| Formula | Case | Method | Remark | Result |
|---|---|---|---|---|
| Ti-doped 2H-MoS2 (P63/mmc, 12.5% of Mo sites substituted, 2.3×10²¹ cm⁻³) | layered bulk, neutral dopants in a periodic supercell, undoped r2SCAN+rVV10 lattice parameters, without SOC | r²SCAN on r²SCAN+rVV10 geometries | the same calculation in HSE06 missed its lab check | Drude effective mass for an equal density of holes in the rigid bands of the undoped host 1.08 m_0; unscreened plasma frequency ħω_p (rigid-band model of the undoped host, same hole density) 2.42 eV |
| P-4m2 phase of Si3Ge with tellurium substituted for 0.521% of its silicon atoms (1.9×10²⁰ dopants per cm³) | ordered alloy host, neutral dopants in a periodic supercell, site with 2 Si and 2 Ge neighbors, lattice fixed at undoped r2SCAN values, C_2v site, without spin-orbit coupling | LAK on r²SCAN geometries | the same calculation in HSE06 missed its lab check; another form is close in energy, and other methods may prefer it | Drude effective mass of the dopant-free host with as many conduction electrons, modelled with rigid bands 0.443 m_0; unscreened Drude plasma frequency of the pure host with equivalent rigid-band electron doping 0.766 eV |
| P-4m2 phase of Si3Ge with arsenic substituted for 1.04% of its silicon atoms (3.8×10²⁰ dopants per cm³) | ordered alloy host, neutral dopants in a periodic supercell, site with 2 Si and 2 Ge neighbors, lattice fixed at undoped r2SCAN values, C_2v site, without spin-orbit coupling | HSE06 on r²SCAN geometries | this method missed its lab check; another form is close in energy, and other methods may prefer it; the sampled k-points may miss some valleys | m*_opt (undoped host + jellium, same electron concentration) 0.419 m_0; bare plasma energy of the jellium-doped host at the same electron density 1.11 eV |
| InAlP2 (P-4m2) with Cd on 6.25% of the In sites (6.8×10²⁰ cm⁻³) | ordered alloy, periodic array of neutral dopants, at the undoped r2SCAN lattice, no spin-orbit coupling | TASK on r²SCAN geometries | the same calculation in HSE06 missed its lab check | Drude effective mass for an equal density of holes in the rigid bands of the undoped host 0.646 m_0; unscreened plasma frequency ħω_p (rigid-band model of the undoped host, same hole density) 1.21 eV |
| 2H-MoTe2 (P63/mmc) with Br on 1.56% of the Te sites (4.1×10²⁰ cm⁻³) | bulk layered crystal, periodic array of neutral dopants, at the undoped r2SCAN+rVV10 lattice, site symmetry 3m, no spin-orbit coupling | r²SCAN on r²SCAN+rVV10 geometries | the same calculation in HSE06 missed its lab check; another form is close in energy, and other methods may prefer it | Drude effective mass of the dopant-free host with as many conduction electrons, modelled with rigid bands 0.586 m_0; unscreened Drude plasma frequency of the pure host with equivalent rigid-band electron doping 0.977 eV |
| Cl-doped 2H-WS2 (P63/mmc, 6.25% of S sites substituted, 2.3×10²¹ cm⁻³) | 3D bulk layered phase, charge-neutral ordered dopants, undoped r2SCAN+rVV10 cell, 3m dopant site, no spin-orbit | r²SCAN on r²SCAN+rVV10 geometries | the same calculation in HSE06 missed its lab check; another form is close in energy, and other methods may prefer it | Drude effective mass of the dopant-free host with as many conduction electrons, modelled with rigid bands 0.644 m_0; unscreened Drude plasma frequency of the pure host with equivalent rigid-band electron doping 2.22 eV |
| Te-doped BP (F-43m, 3.12% of P sites substituted, 1.3×10²¹ cm⁻³) | periodic neutral impurities, r2SCAN lattice of the undoped host, spin-orbit coupling neglected | TASK on r²SCAN geometries | the same calculation in HSE06 missed its lab check | Drude effective mass of the dopant-free host with as many conduction electrons, modelled with rigid bands 0.387 m_0; unscreened Drude plasma frequency of the pure host with equivalent rigid-band electron doping 2.19 eV |
| Be-doped BP (F-43m, 6.25% of B sites substituted, 2.7×10²¹ cm⁻³) | periodic neutral impurities, r2SCAN lattice of the undoped host, spin-orbit coupling neglected | LAK on r²SCAN geometries | the same calculation in HSE06 missed its lab check | Drude effective mass for an equal density of holes in the rigid bands of the undoped host 0.449 m_0; unscreened plasma frequency ħω_p (rigid-band model of the undoped host, same hole density) 2.87 eV |